DFT results

Calculations on a (101)-oriented surface of ScIrGe (Pnma, #62) with r2SCAN meta-GGA yield a workfunction of 3.55 eV. With r2SCAN meta-GGA, we obtain for a (11-1)-oriented surface of Sr5Hg2 (C2/c, #15) a workfunction of 2.65 eV. With r2SCAN meta-GGA, we obtain for a (011)-oriented surface of MoPd3 (Pmmn, #59) a workfunction of 4.91 eV. Calculations on the (010) surface of Y3AsSe2 (Immm) with r2SCAN meta-GGA yield a workfunction of 2.68 eV. Calculations on a (001)-oriented surface of Ti5Sn2 (C2/m, #12) with r2SCAN meta-GGA yield a workfunction of 3.02 eV. Calculations on a (20-25)-oriented surface of Zr2NiAl3 (R-3m, #166) with r2SCAN meta-GGA yield a workfunction of 3.90 eV. Calculations on a (100)-oriented surface of Sc2In3Al (Cmmm, #65) with r2SCAN meta-GGA yield a workfunction of 3.93 eV. With r2SCAN meta-GGA, we obtain for the (110) surface of Nb8Tc (I4/mmm) a workfunction of 4.59 eV.